Computed values

Compound  Space group  Case  Functional  Remark  Result  observed
Ga8P3As4Sb  Pm, #6  -  PET-OMat-S+D3(BJ) (machine-learned potential)  -  Debye characteristic temperature from elastic data 334.1 K  -
Mn3Pt2  P4/mmm, #123  uniaxial strain ∥ [100]: +1%  AM05  not the ground state; doubtful  density of states within about 0.2 eV of the Fermi energy 0.795 states/eV per atom; spin polarization near E_F 11.38 %; largest atomic spin magnetic moment 3.649 μB  -
InAl3P3As  Pm, #6  -  MACE-MPA-0 (machine-learned potential)  -  formation energy per atom -0.49 eV/atom  -
CuAu-type In0.5Ga0.5P  -  -  HSE06 hybrid DFT  -  calculated direct band gap 1.801 eV  In0.5Ga0.5P (alloy, F-43m): band gap = 1.9 eV (298 K, direct, random alloy (disordered Ga/In))
Al3PAs2  I-4m2, #119  (110) plane strained biaxially by +1.6%  GFN1-xTB (tight binding)  -  cell volume per atom 21.8 Å³ per atom  -
Al3P2As  Imm2  +0.5% biaxial strain in the (100) plane  GGA-PBEsol  -  cell volume per atom 21.4 Å³ per atom  -
In2Al2As3Sb  Pmm2, #25  -  HSE06 hybrid DFT  -  calculated bandgap 1.02 eV  -
Ca2NiPtGa  Imm2, #44  -  r2SCAN+rVV10  -  cell volume per atom 19.9 Å³ per atom  -
Hg2SnGeP4  I-4, #82  -  r2SCAN meta-GGA  -  mass per unit volume 6.223 g/cm³; mean nearest-neighbor separation 2.421 Å; unit cell dimension a 5.819 Å; lattice constant c 11.29 Å; avg. NN distance at the Hg site (4 neighbors) 2.561 Å  -
zinc blende ZnSe  -  -  r2SCAN meta-GGA  -  unit cell dimension a 5.666 Å; mass per unit volume 5.271 g/cm³; mean nearest-neighbor separation 2.453 Å; mean nearest-neighbour (NN) distance of zinc for a coordination number of 4 2.453 Å  a = 5.65 Å (zinc blende), density = 5.266 g/cm³
Cu3Ga2  C2/m, #12  -  GGA-PBEsol  -  polycrystalline longitudinal sound velocity 4.613 km s⁻¹; S-wave velocity of the polycrystalline material 2.175 km s⁻¹; Debye characteristic temperature from elastic data 312.3 K  -
Ga4NP2Bi  Pmm2, #25  -  GGA-PBEsol  -  lowest ω_opt(Γ) (< 0 if imaginary) 38.21 cm-1  -